First-principles data

r2SCAN gives Hf7 N12 Ti4 (R-3m, #166) a theoretical density of 10.11 g/cc and an E_coh per atom of 7.05 eV/atom.

r2SCAN gives In1 Ni6 Sb1 (I4/mmm, #139) a theoretical density of 9.69 g/cc, an energy relative to competing phases of 45 meV per atom, an E_coh per atom of 4.18 eV/atom and a DOS at E_F of 0.60 per eV per atom.